a Si dangling bond (backed by two Si and one O) near the interface of SiO2 on Si0.75Ge0.25(001) strained to Si, 0.7 Å into the Si0.75Ge0.25 from interface 2, total charge -1, reaction: Si-H + H in a bond of the channel → bare Si + H2
functional: r2SCAN meta-GGA
remark: one path at one site in one model; the bonds that change differ from those named; the products have a lower arrangement; only H's modes are counted; the same calculation in HSE06 missed its lab check
vibrational zero-point term in the forward activation barrier for ¹H: -0.119 eV
change in forward barrier height due to zero-point energy, deuterated: -0.084 eV
zero-point shift of the backward barrier, protium: -0.101 eV
zero-point correction to the reverse barrier with deuterium: -0.071 eV
zero-point vibrational energy (ZPVE) correction to the energy of reaction, with H: -0.018 eV
zero-point energy correction to the reaction energy, with deuterium: -0.013 eV

threefold-coordinated In atom (two P neighbors, one O neighbor, one dangling bond) near the HfO2/In-terminated InP(001) interface, 0.9 Å into the InP from interface 2, the lower cation-terminated (001) face of InP against HfO2, total charge 0, reaction: In• + H2 → In-H + H
functional: r2SCAN meta-GGA
remark: one path at one site in one model; the released atom ends up bonded, not free; only H's modes are counted; not checked against measurements
vibrational zero-point term in the forward activation barrier for ¹H: -0.127 eV
change in forward barrier height due to zero-point energy, deuterated: -0.090 eV
zero-point shift of the backward barrier, protium: -0.112 eV
zero-point correction to the reverse barrier with deuterium: -0.079 eV
zero-point vibrational energy (ZPVE) correction to the energy of reaction, with H: -0.015 eV
zero-point energy correction to the reaction energy, with deuterium: -0.011 eV

regular network In-O bond near the interface of a-InGaZn4O7 with an a-HfO2 overlayer, 0.7 Å into the amorphous InGaZn4O7 from interface 2, total charge 0, reaction: among the atoms of In-O + H2O, a step that breaks Zn-O, O-Hf, Hf-O, Hf-O and O-H and forms In-O, Zn-O, Hf-O and O-H
functional: r2SCAN meta-GGA
remark: one path at one site in one model; a more direct path may be much lower; only H's modes are counted; not checked against measurements
vibrational zero-point term in the forward activation barrier for ¹H: -0.047 eV
change in forward barrier height due to zero-point energy, deuterated: -0.033 eV
zero-point shift of the backward barrier, protium: -0.028 eV
zero-point correction to the reverse barrier with deuterium: -0.020 eV
zero-point vibrational energy (ZPVE) correction to the energy of reaction, with H: -0.019 eV
zero-point energy correction to the reaction energy, with deuterium: -0.013 eV

ordinary near-interface As–As bond in Al2O3/GaAs(001) (As-terminated substrate), 1.0 Å into the GaAs from interface 1, the upper As-terminated (001) face of GaAs against Al2O3, total charge 0, reaction: As-As + H2O → As-OH + H-As
functional: r2SCAN meta-GGA
remark: one path at one site in one model; an end point may not be fully relaxed; more than one step, with one saddle converged; only H's modes are counted, with one too many at the saddle; not checked against measurements
vibrational zero-point term in the forward activation barrier for ¹H: -0.096 eV
change in forward barrier height due to zero-point energy, deuterated: -0.068 eV
zero-point shift of the backward barrier, protium: -0.002 eV
zero-point correction to the reverse barrier with deuterium: -0.001 eV
zero-point vibrational energy (ZPVE) correction to the energy of reaction, with H: -0.094 eV
zero-point energy correction to the reaction energy, with deuterium: -0.066 eV

nitrogen vacancy (V_N) in the vicinity of the Si3N4/Si(001) interface, 0.1 Å into the Si from interface 1, total charge +2, reaction: H in the N vacancy → the vacancy + H on a nearby anion
functional: r2SCAN meta-GGA
remark: one path at one site in one model; the products have a lower arrangement; only H's modes are counted; not checked against measurements
vibrational zero-point term in the forward activation barrier for ¹H: -0.080 eV
change in forward barrier height due to zero-point energy, deuterated: -0.056 eV
zero-point shift of the backward barrier, protium: -0.186 eV
zero-point correction to the reverse barrier with deuterium: -0.131 eV
zero-point vibrational energy (ZPVE) correction to the energy of reaction, with H: 0.106 eV
zero-point energy correction to the reaction energy, with deuterium: 0.075 eV

Al2O3/GaN(0001) interface with a nearby oxygen vacancy, 2.7 Å into the amorphous Al2O3 from interface 1, the Ga face, (0001), of GaN against Al2O3, total charge +1, reaction: H in the O vacancy → the vacancy + H on a nearby anion
functional: r2SCAN meta-GGA
remark: one path at one site in one model; only H's modes are counted; not checked against measurements
vibrational zero-point term in the forward activation barrier for ¹H: -0.092 eV
change in forward barrier height due to zero-point energy, deuterated: -0.065 eV
zero-point shift of the backward barrier, protium: -0.167 eV
zero-point correction to the reverse barrier with deuterium: -0.118 eV
zero-point vibrational energy (ZPVE) correction to the energy of reaction, with H: 0.076 eV
zero-point energy correction to the reaction energy, with deuterium: 0.054 eV

Si dangling bond back-bonded to two N and one O near the Si4O5N2/Si(001) interface, 1.9 Å into the amorphous Si4O5N2 from interface 1, total charge 0, reaction: Si• + HCl → Si-Cl + H
functional: r2SCAN meta-GGA
remark: one path at one site in one model; an end point may not be fully relaxed; only H's modes are counted, with one too many at the saddle; not checked against measurements
vibrational zero-point term in the forward activation barrier for ¹H: -0.155 eV
change in forward barrier height due to zero-point energy, deuterated: -0.110 eV
zero-point shift of the backward barrier, protium: 0.013 eV
zero-point correction to the reverse barrier with deuterium: 0.009 eV
zero-point vibrational energy (ZPVE) correction to the energy of reaction, with H: -0.168 eV
zero-point energy correction to the reaction energy, with deuterium: -0.119 eV

threefold-coordinated Ge with two Si and one Ge neighbours and an unpaired dangling bond, near SiO2 on relaxed Si0.25Ge0.75(001), 0.9 Å into the Si0.25Ge0.75 from interface 1, total charge +1, reaction: Ge-H + H in a bond of the channel → bare Ge + H2
functional: r2SCAN meta-GGA
remark: one path at one site in one model; only H's modes are counted; the same calculation in HSE06 missed its lab check
vibrational zero-point term in the forward activation barrier for ¹H: -0.128 eV
change in forward barrier height due to zero-point energy, deuterated: -0.090 eV
zero-point shift of the backward barrier, protium: -0.084 eV
zero-point correction to the reverse barrier with deuterium: -0.060 eV
zero-point vibrational energy (ZPVE) correction to the energy of reaction, with H: -0.044 eV
zero-point energy correction to the reaction energy, with deuterium: -0.031 eV

O vacancy in the vicinity of the a-In3GaZn2O8/a-HfO2 interface, 6.0 Å into the amorphous HfO2 from interface 2, total charge 0, reaction: the O vacancy + H2 → 2 H on its cations
functional: r2SCAN meta-GGA
remark: one path at one site in one model; an end point may not be fully relaxed; may include a change elsewhere in the stack; only H's modes are counted; not checked against measurements
vibrational zero-point term in the forward activation barrier for ¹H: -0.103 eV
change in forward barrier height due to zero-point energy, deuterated: -0.073 eV
zero-point shift of the backward barrier, protium: -0.097 eV
zero-point correction to the reverse barrier with deuterium: -0.069 eV
zero-point vibrational energy (ZPVE) correction to the energy of reaction, with H: -0.005 eV
zero-point energy correction to the reaction energy, with deuterium: -0.004 eV

•N=Si2 center near the interface of Si2N2O on Si(001), 0.9 Å into the amorphous Si2N2O from interface 1, total charge +1, reaction: among the atoms of N-H + H on an anion, a step that breaks Si-H, Si-Si, Si-H and N-H and forms Si-Si, Si-N and H-H
functional: r2SCAN meta-GGA
remark: one path at one site in one model; a more direct path may be much lower; an end point may not be fully relaxed; more than one step, with one saddle converged; the path dips below its start; only H's modes are counted; not checked against measurements
vibrational zero-point term in the forward activation barrier for ¹H: -0.146 eV
change in forward barrier height due to zero-point energy, deuterated: -0.103 eV
zero-point shift of the backward barrier, protium: -0.068 eV
zero-point correction to the reverse barrier with deuterium: -0.048 eV
zero-point vibrational energy (ZPVE) correction to the energy of reaction, with H: -0.078 eV
zero-point energy correction to the reaction energy, with deuterium: -0.055 eV

threefold-coordinated As with a dangling bond (bonded to one Al, one Ga and one In) near the interface of Al2O3 on As-terminated (001) In0.5Ga0.5As, 1.0 Å into the In0.5Ga0.5As from interface 2, the lower As-terminated (001) face of In0.5Ga0.5As against Al2O3, total charge +1, reaction: As-H + H in a bond of the channel → bare As + H2
functional: r2SCAN meta-GGA
remark: one path at one site in one model; the bonds that change differ from those named; more than one step, with one saddle converged; only H's modes are counted, with one too many at the saddle; not checked against measurements
vibrational zero-point term in the forward activation barrier for ¹H: -0.055 eV
change in forward barrier height due to zero-point energy, deuterated: -0.039 eV
zero-point shift of the backward barrier, protium: -0.023 eV
zero-point correction to the reverse barrier with deuterium: -0.017 eV
zero-point vibrational energy (ZPVE) correction to the energy of reaction, with H: -0.032 eV
zero-point energy correction to the reaction energy, with deuterium: -0.022 eV

an N vacancy near the interface of Al2O3 on Al0.25Ga0.75N(0001), 1.5 Å into the Al0.25Ga0.75N from interface 1, the Ga face, (0001), of Al0.25Ga0.75N against Al2O3, total charge +2, reaction: H in the N vacancy → the vacancy + H on a nearby anion
functional: r2SCAN meta-GGA
remark: one path at one site in one model; the products have a lower arrangement; only H's modes are counted; not checked against measurements
vibrational zero-point term in the forward activation barrier for ¹H: -0.023 eV
change in forward barrier height due to zero-point energy, deuterated: -0.016 eV
zero-point shift of the backward barrier, protium: -0.190 eV
zero-point correction to the reverse barrier with deuterium: -0.135 eV
zero-point vibrational energy (ZPVE) correction to the energy of reaction, with H: 0.167 eV
zero-point energy correction to the reaction energy, with deuterium: 0.118 eV

•C≡Si_3 centre near the polar-face 4H-SiC/SiO2 interface, 0.8 Å into the 4H-SiC from interface 2, the C face, (000-1), of 4H-SiC against SiO2, total charge 0, reaction: C-F + H2O → C-OH + HF
functional: r2SCAN meta-GGA
remark: one path at one site in one model; an end point may not be fully relaxed; the reactants have a lower arrangement; only H's modes are counted, with one too many at the saddle; not checked against measurements
vibrational zero-point term in the forward activation barrier for ¹H: -0.001 eV
change in forward barrier height due to zero-point energy, deuterated: -0.001 eV
zero-point shift of the backward barrier, protium: 0.022 eV
zero-point correction to the reverse barrier with deuterium: 0.016 eV
zero-point vibrational energy (ZPVE) correction to the energy of reaction, with H: -0.023 eV
zero-point energy correction to the reaction energy, with deuterium: -0.016 eV

regular Si-O bond near the interface of monoclinic HfO2(001) on amorphous SiO2, 0.6 Å into the amorphous SiO2 from interface 1, total charge 0, reaction: Si-O + H2O → Si-OH + H-O
functional: r2SCAN meta-GGA
remark: one path at one site in one model; the bonds that change differ from those named; only H's modes are counted; not checked against measurements
vibrational zero-point term in the forward activation barrier for ¹H: -0.137 eV
change in forward barrier height due to zero-point energy, deuterated: -0.097 eV
zero-point shift of the backward barrier, protium: -0.119 eV
zero-point correction to the reverse barrier with deuterium: -0.084 eV
zero-point vibrational energy (ZPVE) correction to the energy of reaction, with H: -0.018 eV
zero-point energy correction to the reaction energy, with deuterium: -0.013 eV

a regular Hf-O bond near the interface of amorphous HfO2 on amorphous InGaZnO4, 2.4 Å into the amorphous HfO2 from interface 1, total charge 0, reaction: among the atoms of Hf-O + H2, a step that breaks O-H, Hf-H, Hf-O, Hf-H, Hf-O, Hf-O, Hf-O and Hf-O and forms Zn-O, O-Hf, O-H, Hf-O, Hf-O, Hf-O and O-H
functional: r2SCAN meta-GGA
remark: one path at one site in one model; a more direct path may be much lower; an end point may not be fully relaxed; more than one step, with one saddle converged; only H's modes are counted; not checked against measurements
vibrational zero-point term in the forward activation barrier for ¹H: -0.142 eV
change in forward barrier height due to zero-point energy, deuterated: -0.101 eV
zero-point shift of the backward barrier, protium: -0.229 eV
zero-point correction to the reverse barrier with deuterium: -0.162 eV
zero-point vibrational energy (ZPVE) correction to the energy of reaction, with H: 0.087 eV
zero-point energy correction to the reaction energy, with deuterium: 0.061 eV

a Ga dangling bond (backed by three N) near the interface of Si3N4 on the polar faces of Al0.25Ga0.75N, 0.6 Å into the Al0.25Ga0.75N from interface 1, the metal face, (0001), of Al0.25Ga0.75N against Si3N4, total charge 0, reaction: Ga• + H2O → Ga-OH + H
functional: r2SCAN meta-GGA
remark: one path at one site in one model; the bonds that change differ from those named; a higher saddle may be missing; the products have a lower arrangement; only H's modes are counted; not checked against measurements
vibrational zero-point term in the forward activation barrier for ¹H: -0.242 eV
change in forward barrier height due to zero-point energy, deuterated: -0.171 eV
zero-point shift of the backward barrier, protium: -0.042 eV
zero-point correction to the reverse barrier with deuterium: -0.030 eV
zero-point vibrational energy (ZPVE) correction to the energy of reaction, with H: -0.200 eV
zero-point energy correction to the reaction energy, with deuterium: -0.142 eV

non-defect O atom near the interface of a-InGaZnO4 with an a-SiO2 overlayer (interface model 2), 4.4 Å into the amorphous InGaZnO4 from interface 2, total charge +1, reaction: O-H → H on another O, sought towards the channel's middle
functional: r2SCAN meta-GGA
remark: one path at one site in one model; the end is hardly a minimum; only H's modes are counted, with one too many at the saddle; not checked against measurements
vibrational zero-point term in the forward activation barrier for ¹H: -0.114 eV
change in forward barrier height due to zero-point energy, deuterated: -0.081 eV
zero-point shift of the backward barrier, protium: -0.096 eV
zero-point correction to the reverse barrier with deuterium: -0.068 eV
zero-point vibrational energy (ZPVE) correction to the energy of reaction, with H: -0.019 eV
zero-point energy correction to the reaction energy, with deuterium: -0.013 eV

an O vacancy near the interface of HfO2 on Ge(001), 0.4 Å into the amorphous HfO2 from interface 1, the upper (001) face of Ge against HfO2, total charge +1, reaction: H in the O vacancy → the vacancy + H on a nearby anion
functional: r2SCAN meta-GGA
remark: one path at one site in one model; may include a change elsewhere in the stack; only H's modes are counted; not checked against measurements
vibrational zero-point term in the forward activation barrier for ¹H: -0.048 eV
change in forward barrier height due to zero-point energy, deuterated: -0.034 eV
zero-point shift of the backward barrier, protium: -0.197 eV
zero-point correction to the reverse barrier with deuterium: -0.139 eV
zero-point vibrational energy (ZPVE) correction to the energy of reaction, with H: 0.150 eV
zero-point energy correction to the reaction energy, with deuterium: 0.106 eV

regular network Zn-O bond near the interface of a-InGa3Zn2O8 with an a-HfO2 overlayer, 0.3 Å into the amorphous HfO2 from interface 1, total charge 0, reaction: Zn-O + H2O → Zn-OH + H-O
functional: r2SCAN meta-GGA
remark: one path at one site in one model; only H's modes are counted, with one too many at the saddle; not checked against measurements
vibrational zero-point term in the forward activation barrier for ¹H: -0.005 eV
change in forward barrier height due to zero-point energy, deuterated: -0.003 eV
zero-point shift of the backward barrier, protium: 0.002 eV
zero-point correction to the reverse barrier with deuterium: 0.002 eV
zero-point vibrational energy (ZPVE) correction to the energy of reaction, with H: -0.007 eV
zero-point energy correction to the reaction energy, with deuterium: -0.005 eV

oxygen vacancy (V_O) in the vicinity of the β-Ga2O3(-201)/amorphous SiO2 interface, 1.0 Å into the β-Ga2O3 from interface 1, total charge 0, reaction: the O vacancy + H2 → 2 H on its cations
functional: r2SCAN meta-GGA
remark: one path at one site in one model; only H's modes are counted; not checked against measurements
vibrational zero-point term in the forward activation barrier for ¹H: -0.008 eV
change in forward barrier height due to zero-point energy, deuterated: -0.005 eV
zero-point shift of the backward barrier, protium: -0.057 eV
zero-point correction to the reverse barrier with deuterium: -0.040 eV
zero-point vibrational energy (ZPVE) correction to the energy of reaction, with H: 0.049 eV
zero-point energy correction to the reaction energy, with deuterium: 0.035 eV

silicon dangling bond with two Si neighbors and one O neighbor, near the interface of a HfO2/SiO2 bilayer on Si(001), 0.5 Å into the Si from interface 4, the lower (001) face of Si against SiO2, total charge -1, reaction: Si-H + H in a bond of the channel → bare Si + H2
functional: r2SCAN meta-GGA
remark: one path at one site in one model; the bonds that change differ from those named; the products have a lower arrangement; only H's modes are counted; the same calculation in HSE06 missed its lab check
vibrational zero-point term in the forward activation barrier for ¹H: -0.129 eV
change in forward barrier height due to zero-point energy, deuterated: -0.092 eV
zero-point shift of the backward barrier, protium: -0.053 eV
zero-point correction to the reverse barrier with deuterium: -0.037 eV
zero-point vibrational energy (ZPVE) correction to the energy of reaction, with H: -0.077 eV
zero-point energy correction to the reaction energy, with deuterium: -0.054 eV

O vacancy in the vicinity of the a-In3GaZn2O8/a-Al2O3 interface, 0.4 Å into the amorphous Al2O3 from interface 2, total charge +1, reaction: H in the O vacancy → the vacancy + H on a nearby anion
functional: r2SCAN meta-GGA
remark: one path at one site in one model; the products have a lower arrangement; only H's modes are counted; not checked against measurements
vibrational zero-point term in the forward activation barrier for ¹H: -0.082 eV
change in forward barrier height due to zero-point energy, deuterated: -0.058 eV
zero-point shift of the backward barrier, protium: -0.171 eV
zero-point correction to the reverse barrier with deuterium: -0.121 eV
zero-point vibrational energy (ZPVE) correction to the energy of reaction, with H: 0.089 eV
zero-point energy correction to the reaction energy, with deuterium: 0.063 eV

a regular O atom near the interface of amorphous Al2O3 on ZnO(11-20), 2.3 Å into the amorphous Al2O3 from interface 2, total charge +1, reaction: O-H → H on another O, sought towards the channel's middle
functional: r2SCAN meta-GGA
remark: one path at one site in one model; an end point may not be fully relaxed; only H's modes are counted, with one too many at the saddle; not checked against measurements
vibrational zero-point term in the forward activation barrier for ¹H: -0.006 eV
change in forward barrier height due to zero-point energy, deuterated: -0.004 eV
zero-point shift of the backward barrier, protium: -0.020 eV
zero-point correction to the reverse barrier with deuterium: -0.014 eV
zero-point vibrational energy (ZPVE) correction to the energy of reaction, with H: 0.014 eV
zero-point energy correction to the reaction energy, with deuterium: 0.010 eV

a Ge dangling bond (backed by three Ge) near the interface of GeO2 on Ge(001), 0.9 Å into the Ge from interface 1, total charge 0, reaction: Ge-H + H2O → Ge-OH + H2
functional: r2SCAN meta-GGA
remark: one path at one site in one model; the products have a lower arrangement; only H's modes are counted; not checked against measurements
vibrational zero-point term in the forward activation barrier for ¹H: -0.158 eV
change in forward barrier height due to zero-point energy, deuterated: -0.112 eV
zero-point shift of the backward barrier, protium: -0.046 eV
zero-point correction to the reverse barrier with deuterium: -0.032 eV
zero-point vibrational energy (ZPVE) correction to the energy of reaction, with H: -0.112 eV
zero-point energy correction to the reaction energy, with deuterium: -0.079 eV

a regular O atom near the interface of amorphous Al2O3 on amorphous InGaZn4O7, 6.4 Å into the amorphous InGaZn4O7 from interface 1, total charge +1, reaction: O-H → H on another O, sought towards the channel's middle
functional: r2SCAN meta-GGA
remark: one path at one site in one model; the products have a lower arrangement; only H's modes are counted; not checked against measurements
vibrational zero-point term in the forward activation barrier for ¹H: -0.124 eV
change in forward barrier height due to zero-point energy, deuterated: -0.088 eV
zero-point shift of the backward barrier, protium: -0.122 eV
zero-point correction to the reverse barrier with deuterium: -0.086 eV
zero-point vibrational energy (ZPVE) correction to the energy of reaction, with H: -0.002 eV
zero-point energy correction to the reaction energy, with deuterium: -0.001 eV

vacant O site near the interface of orthorhombic-phase Hf0.5Zr0.5O2(100) on amorphous SiO2, 3.0 Å into the orthorhombic Hf0.5Zr0.5O2 from interface 1, total charge +1, reaction: H in the O vacancy → the vacancy + H on a nearby anion
functional: r2SCAN meta-GGA
remark: one path at one site in one model; only H's modes are counted; not checked against measurements
vibrational zero-point term in the forward activation barrier for ¹H: 0.072 eV
change in forward barrier height due to zero-point energy, deuterated: 0.051 eV
zero-point shift of the backward barrier, protium: -0.044 eV
zero-point correction to the reverse barrier with deuterium: -0.031 eV
zero-point vibrational energy (ZPVE) correction to the energy of reaction, with H: 0.117 eV
zero-point energy correction to the reaction energy, with deuterium: 0.083 eV

a Si dangling bond (backed by two O and one Ge) near the interface of SiO2 on Ge(001), 1.1 Å into the amorphous SiO2 from interface 2, total charge +1, reaction: Si-H + H in a bond of the channel → bare Si + H2
functional: r2SCAN meta-GGA
remark: one path at one site in one model; the bonds that change differ from those named; more than one step, with one saddle converged; only H's modes are counted; the same calculation in HSE06 missed its lab check
vibrational zero-point term in the forward activation barrier for ¹H: -0.103 eV
change in forward barrier height due to zero-point energy, deuterated: -0.073 eV
zero-point shift of the backward barrier, protium: -0.032 eV
zero-point correction to the reverse barrier with deuterium: -0.023 eV
zero-point vibrational energy (ZPVE) correction to the energy of reaction, with H: -0.071 eV
zero-point energy correction to the reaction energy, with deuterium: -0.050 eV

N vacancy near the interface of a Si3N4 layer on the polar faces of GaN, 1.4 Å into the amorphous Si3N4 from interface 2, the N face, (000-1), of GaN against Si3N4, total charge +1, reaction: the N vacancy + H2 → 2 H on its cations
functional: r2SCAN meta-GGA
remark: one path at one site in one model; the bonds that change differ from those named; the reactants have a lower arrangement; only H's modes are counted; not checked against measurements
vibrational zero-point term in the forward activation barrier for ¹H: -0.027 eV
change in forward barrier height due to zero-point energy, deuterated: -0.019 eV
zero-point shift of the backward barrier, protium: -0.090 eV
zero-point correction to the reverse barrier with deuterium: -0.064 eV
zero-point vibrational energy (ZPVE) correction to the energy of reaction, with H: 0.063 eV
zero-point energy correction to the reaction energy, with deuterium: 0.045 eV

regular Hf-O bond near the interface of amorphous HfO2 on monolayer WS2, 2.2 Å into the amorphous HfO2 from interface 1, total charge 0, reaction: Hf-O + H2 → Hf-H + H-O
functional: r2SCAN+rVV10
remark: one path at one site in one model; only H's modes are counted; not checked against measurements
vibrational zero-point term in the forward activation barrier for ¹H: -0.057 eV
change in forward barrier height due to zero-point energy, deuterated: -0.040 eV
zero-point shift of the backward barrier, protium: -0.098 eV
zero-point correction to the reverse barrier with deuterium: -0.069 eV
zero-point vibrational energy (ZPVE) correction to the energy of reaction, with H: 0.041 eV
zero-point energy correction to the reaction energy, with deuterium: 0.029 eV

regular network Al-O bond near the interface of a-InGa3Zn2O8 with an a-Al2O3 overlayer, 1.9 Å into the amorphous Al2O3 from interface 1, total charge 0, reaction: Al-O + H2 → Al-H + H-O
functional: r2SCAN meta-GGA
remark: one path at one site in one model; the bonds that change differ from those named; the end is hardly a minimum; only H's modes are counted, with one too many at the saddle; not checked against measurements
vibrational zero-point term in the forward activation barrier for ¹H: -0.067 eV
change in forward barrier height due to zero-point energy, deuterated: -0.047 eV
zero-point shift of the backward barrier, protium: -0.039 eV
zero-point correction to the reverse barrier with deuterium: -0.028 eV
zero-point vibrational energy (ZPVE) correction to the energy of reaction, with H: -0.028 eV
zero-point energy correction to the reaction energy, with deuterium: -0.020 eV

SiO2 on Si(110), Si dangling bond (backed by three Si, a centre of the Pb family) near the interface, 0.9 Å into the Si from interface 1, total charge 0, reaction: Si• + H2O → Si-OH + H
functional: r2SCAN meta-GGA
remark: one path at one site in one model; the bonds that change differ from those named; the released atom ends up bonded, not free; only H's modes are counted; not checked against measurements
vibrational zero-point term in the forward activation barrier for ¹H: -0.211 eV
change in forward barrier height due to zero-point energy, deuterated: -0.149 eV
zero-point shift of the backward barrier, protium: -0.107 eV
zero-point correction to the reverse barrier with deuterium: -0.076 eV
zero-point vibrational energy (ZPVE) correction to the energy of reaction, with H: -0.104 eV
zero-point energy correction to the reaction energy, with deuterium: -0.073 eV

near-interface N-Ga3 dangling bond for HfO2 on GaN(0001), 1.1 Å into the GaN from interface 2, the N face, (000-1), of GaN against HfO2, total charge +1, reaction: among the atoms of N-H + H on an anion, a step that breaks N-H, Hf-O, O-H and Hf-H and forms N-Hf, N-H, O-Hf, O-H and Hf-O
functional: r2SCAN meta-GGA
remark: one path at one site in one model; a more direct path may be much lower; the end was held apart, and is no minimum; may include a change elsewhere in the stack; the H2 is bound to the site; a doubtful saddle; no saddle lies above both ends; more than one step, with one saddle converged; the path dips below its start; the end differs between HSE06 and r2SCAN; only H's modes are counted; not checked against measurements
vibrational zero-point term in the forward activation barrier for ¹H: -0.238 eV
change in forward barrier height due to zero-point energy, deuterated: -0.168 eV
zero-point shift of the backward barrier, protium: 0.000 eV
zero-point correction to the reverse barrier with deuterium: 0.000 eV
zero-point vibrational energy (ZPVE) correction to the energy of reaction, with H: -0.238 eV
zero-point energy correction to the reaction energy, with deuterium: -0.168 eV